Simulation summary

Within r2SCAN, a substitutional gallium impurity at the aluminum site (Ga_Al) in tau-MnAl (P4/mmm, tetragonal) (site fraction 1/16) is found to have a substitution energy of 0.21 eV.